DFT results

At the B3LYP-D4/C-PCM level, the fourth intermediate in the aqueous cleavage of the Si-Ge bond of SiF3-Ge(SiH3)3 (a cluster model of SiGe) by F⁻ (3 further explicit waters, etchant at 1 mol/L, associative path; at this point: with the bond broken and a new group on the center) shows a Si-Ge distance (bond to the leaving group) of 4.990 Å, a Si-O distance (new bond) of 1.675 Å and an angle between the new bond and the bond to the leaving group of 54 degrees. According to DFT-HSE06, Si on Hf's site near the interface of monoclinic HfO2(001) on amorphous SiO2 (in monoclinic HfO₂, 3.9 Å from interface 1, at a 7-O coordinated site) (remark: one site in one model; a metastable level; this method missed its lab check) has a transition level above valence band of amorphous SiO2 (-1/-2) of 5.42 eV and a transition level below conduction band of amorphous SiO2 (-1/-2) of 2.06 eV. According to r2SCAN+rVV10, the reaction N-H* + B(NMe2)3 → N-B(NMe2)2* + HNMe2 (first ligand exchange) on β-Si₃N₄(0001) surface with 6.0 NH₂/nm² and 6.0 NH/nm² (in-plane supercell area of 1.50 nm²) has a highest occupied level of the slab (after the step, with any gaseous product gone, relative to vacuum) of -4.28 eV, a lowest unoccupied level of the slab (after the step, with any gaseous product gone, relative to vacuum) of -0.61 eV and a change in the cell's outward dipole (after the step, with any gaseous product gone, from the surface before the step) of -0.03 e Å. According to rev-vdW-DF2, the reaction Ti(N(CH3)2)2Cl2* → Ti(N(CH3)2)2Cl* + Cl* on Si-terminated C54-TiSi2(111) precovered with 8.8 Cl per nm² (1.36 nm² cell) (remark: the barrier may be too high, as the path starts above the reactants' lowest state; the saddle has no imaginary mode on a rigid slab; the surface itself rearranges; counts from the reactant's rearranged layer; the top may be too high, as its layer is in a higher form than the reactant's; the search may have missed a lower arrangement of the layer; may include a further rebuilding of the surface) has a Ti-Cl distance in the transition state (breaking bond) of 3.34 Å, a net Bader charge on the adsorbate in the transition state of 0.01 e and a zero-point correction to the forward barrier of 0.03 eV. At the rev-vdW-DF2 level, Rh(acac)(CO)₂(ads) → Rh(CO)₂(ads) + acac(ads) on Rh(111) at a precoverage of 15.9 Zn nm⁻² (1.57 nm² cell, acac: acetylacetonate) (remark: the saddle is mainly another motion than the bond's breaking) shows a Rh-O distance in the transition state (breaking bond) of 2.24 Å, a magnitude of the transition state's imaginary frequency (rigid slab) of 57 cm-1, a net Bader charge on the adsorbate in the transition state of -0.84 e and a zero-point correction to the forward barrier of -0.09 eV. According to r2SCAN on HSE06 geometries, the (Mg_Si–Naᵢ) defect complex in alpha-quartz SiO₂ (P3₂21, no. 154) (charge 0, spin 1/2, about C1 symmetry, nucleus: O with 2 Si at 1.62 Å, 4.82 Å from the atom with the most spin) (remark: in a test radical the isotropic part was over 25% off the all-electron value) has an isotropic ¹⁷O hyperfine coupling a of -10.3 MHz and an axial ¹⁷O hyperfine coupling b (A∥ = a + 2b) of -3.01 MHz. According to DFT-r2SCAN, an O atom (bonded to 1 In and 2 Ga; 3.73 Å from the defect) at interstitial H (charge -1; as a hydroxyl; nearest metals Ga at 2.5 Å, Ga at 2.6 Å, Ga at 2.8 Å, Ga at 3.0 Å and Ga at 3.2 Å) in amorphous In-Ga-O with In:Ga = 1:5 (remark: not checked against measurements; a learned potential made the glass; metals trap two of the electrons, and in HSE06 such forms are almost never as stable as charge +1; includes a lasting rearrangement of the glass; without the cell's charged background, about 0.2 eV higher per unit of positive charge; with the core hole its sign may differ) has an initial-state O 1s binding-energy shift (relative to its element's mean in the defect-free film) of -0.47 eV and an initial-state O 1s binding-energy shift (relative to the same atom without the defect) of -0.13 eV. At the LAK on r2SCAN geometries level, an O atom (bonded to 2 Ga and 1 Zn at 1.82 to 2.20 Å) in amorphous Ga-Zn-O with Ga:Zn = 5:1 (melt-quench model no. 4, without defects) (remark: such values missed their lab check; a learned potential made the glass) shows a quadrupole coupling C_Q of ¹⁷O of 3.83 MHz. At the DFT-r2SCAN level, fluorine diffusing interstitially in Hf (P6₃/mmc, no. 194) (at the highest-energy saddle point for 3D diffusion, F coordinated by 3 Hf) shows a Bader charge of F of -0.88 e and a Bader volume of F of 9.5 Å³. According to LAK on r2SCAN geometries, an In atom (bonded to 6 O; 2.82 Å from the defect) at interstitial H (charge +1; as a hydroxyl; nearest metals In at 2.6 Å, In at 2.7 Å, In at 2.8 Å, In at 2.9 Å and In at 3.0 Å) in amorphous In-Zn oxide (In:Zn = 2:1) (remark: such values missed their lab check, which had only other elements; a learned potential made the glass; the sign means little, as η is near 1) has a quadrupole coupling C_Q of ¹¹⁵In of -105 MHz. At the optB86b-vdW on r2SCAN geometries level, vacancy-mediated manganese diffusion in MoP (P6̄m2, no. 187) (substitutional on the Mo site, paired with V_Mo) shows a magnetic moment of Mn (at the transition state) of 1.71 μB. At the DFT-r2SCAN level, CdTe (F4̄3m, no. 216) (biaxial tension, εxx = εyy, σzz = 0, z ⊥ (110)) shows a mean in-plane true stress (at 0.8% biaxial strain) of 0.53 GPa, a mean in-plane true stress (at 2% biaxial strain) of 1.30 GPa, a mean in-plane true stress (at 4% biaxial strain) of 2.56 GPa, a mean in-plane true stress (at 6% biaxial strain) of 3.71 GPa, a mean in-plane true stress (at 8% biaxial strain) of 4.70 GPa and a mean in-plane true stress (at 10% biaxial strain) of 5.50 GPa. According to r2SCAN molecular dynamics, the recoil ejection of HfF from the surface of hydroxylated monoclinic HfO2(001), with 7.6 bridging OH per nm², then modified (added HF: 0.9 per nm²) (kick along the outward normal to the group HfF as a whole, which has 6 Hf-O bonds to the surface and whose Hf lies 1.90 Å below the highest atom, 1.06 nm² cell at 0 K, one trajectory after a recoil of 18.02 eV, the departing fragment being the kicked atoms with any ligands that hung on them, less any that have broken away) (remark: may be off, as the trajectory didn't conserve energy well) has a force pulling the departing fragment back (at 13.3 fs) of 4.87 eV/Å, a force pulling the departing fragment back (at 25.3 fs) of 4.85 eV/Å, a force pulling the departing fragment back (at 40.3 fs) of 5.19 eV/Å, a force pulling the departing fragment back (at 55.3 fs) of 4.28 eV/Å, a force pulling the departing fragment back (at 73.3 fs) of 3.49 eV/Å and a force pulling the departing fragment back (at 93.53 fs) of 2.72 eV/Å. At the DD-RSH-CAM level, Ba_Zr in zircon-type ZrSiO₄ shows a zero phonon line (electron capture at charge -1) of 5.87 eV, a relaxation energy (electron capture at charge -1) of 1.50 eV, a mean phonon energy (electron capture at charge -1) of 85 meV, a lower bound on the Huang Rhys factor (electron capture at charge -1) of 17.5, a classical barrier to nonradiative capture (electron capture at charge -1) of 3.19 eV and an emission peak if radiative (electron capture at charge -1) of 4.37 eV. At the r2SCAN on HSE06 geometries level, the (Ge_Al–Li_Al) defect complex in wurtzite AlN (P6₃mc, no. 186) (charge 0, spin 1/2, about Cs symmetry, nucleus: N with 4 Al at 1.89 to 1.90 Å, 2.88 Å from the atom with the most spin) (remark: in a test radical the isotropic part was over 25% off the all-electron value) shows an isotropic ¹⁴N hyperfine coupling a of 4.30 MHz and an axial ¹⁴N hyperfine coupling b (A∥ = a + 2b) of 2.70 MHz. According to HSE06 ΔSCF on r2SCAN+rVV10 geometries, a C atom (in C6H18N3Sn; bonded to 3 H and N; C-N 1.48 Å; one of 2 alike) of reacted Sn(NMe2)4 (split into C6H18N3Sn (on In) and C2H6N (on P)) on clean InP(110) surface (surface coverage 0.68 nm⁻²) (remark: not checked against measurements; other products may be lower) has a core-level C 1s binding-energy shift (relative to C bonded to 3 H and N in gaseous Sn(NMe2)4) of -0.70 eV. According to LAK with a full core hole on r2SCAN geometries, an O atom (neighbours Ga at 1.77 Å (which has 4 O), In at 2.13 Å (4 O), In at 2.14 Å (6 O); 2.95 Å from the defect) at an O vacancy (charge 0; the missing O was bonded to 3 Ga; nearest metals Ga at 1.5 Å, In at 2.2 Å, Ga at 2.8 Å, Ga at 2.9 Å and Ga at 3.4 Å) in amorphous In-Ga-O with In:Ga = 1:2 (broadening = 1 eV, energy calibrated to expt. ZnO peak) (remark: such values missed their lab check; a learned potential made the glass) has an onset of the O K-edge absorption (where the cross-section reaches 0.25 Mb) of 531.91 eV, a centroid of the O K-edge absorption (over 528 to 548 eV) of 538.70 eV, a peak energy of the O K-edge absorption (1st of 2 peaks) of 533.8 eV and a peak energy of the O K-edge absorption (2nd of 2 peaks) of 537.8 eV. At the HSE06 (partly with r2SCAN force constants) + T-matrix and Boltzmann transport level, Ni_Si in 4H-SiC (4H, Si(h) site, charge state -2, 2 unpaired electrons, free-carrier scattering neglected, defect concentration 1×10²⁰ cm⁻³, directionally averaged) (remark: the same calculation in r2SCAN missed its lab check on dopants that give free carriers; the defect's scattering is probably a little low; leaves out scattering by the defect's spin or reorientation; from a small supercell, whose images affect the defect strongly) shows a reduction of the lattice thermal conductivity at 300 K of 62 % and an added thermal resistivity at 300 K of 3.4 m K/kW. At the HSE06-D3(BJ)//r2SCAN+rVV10 level, the ligand transfer O* + POCl3 → O-POCl2* + Cl*, which hands Cl to a top In atom (originally bonded to 5 O) on clean bixbyite In₂O₃(111) (surface area of 1.78 nm² per cell) (remark: not checked against measurements; the ligand ends on another atom) shows a reaction energy (from the separated reactants to the product) of -3.33 eV and a reaction energy (from the separated reactants to the product, at the best site found) of -3.63 eV. At the harmonic transition-state theory on RPBE//rev-vdW-DF2 level, the decomposition of surface-bound CHC(O)CCHO to surface-bound CHCC(CH)O and oxygen adatom on Ir(100) (remark: the barrier may be too low, as DFT didn't follow the whole path) shows a log10 of the forward rate constant in s⁻¹ (200 °C) of 2.3, a log10 of the forward rate constant in s⁻¹ (300 °C) of 4.2, a log10 of the forward rate constant in s⁻¹ (400 °C) of 5.6 and a log10 of the backward rate constant in s⁻¹ (300 °C, per site at unit coverages) of 4.4. According to RPBE, NbN (Fm3̄m, no. 225) (stretched along [111] with all other stress components relaxed to a constant 2 GPa hydrostatic tension, stress and strain in excess of their hydrostatic values) (remark: in r2SCAN the structure is unstable, or nearly so, even before it's strained) has a true tensile stress (at 45% tensile strain) of 85.7 GPa, a true tensile stress (at 47.5% tensile strain) of 86.6 GPa, a true tensile stress (at 50% tensile strain) of 86.9 GPa, a true tensile stress (at 52.5% tensile strain) of 86.7 GPa, a true tensile stress (at 55% tensile strain) of 86.0 GPa and a true tensile stress (at 57.5% tensile strain) of 84.6 GPa. At the optB86b-vdW on r2SCAN geometries level, a substitutional vanadium impurity at the titanium site in AlTiN₂ (I4₁/amd, no. 141) (atomically ordered alloy) (remark: not checked against measurements) shows a solution energy (against bulk V and bulk Ti) of 1.29 eV. According to LAK on r2SCAN geometries, an O atom (bonded to 1 In and 3 Zn at 1.95 to 2.09 Å) in amorphous In-Zn oxide (In:Zn = 1:2) (defect-free, quenched sample 4) (remark: such values missed their lab check; a learned potential made the glass) has a quadrupole coupling C_Q of ¹⁷O of 0.95 MHz. According to harmonic transition-state theory on r2SCAN+rVV10//rev-vdW-DF2, CH₃OH* dissociation to CH₃* + OH* on Mo(110) with 2.3 acac/nm² preadsorbed (1.75 nm² cell, acac: acetylacetonate) (remark: the same calculation in rev-vdW-DF2 missed its lab check on clean surfaces' barriers; the layer rearranges into a lower form than its reference; the layer has a lower arrangement that the search missed; the barrier may be too low, as DFT didn't follow the whole path) has a log10 of the backward rate constant in s⁻¹ (300 °C, per site at unit coverages) of -11.8.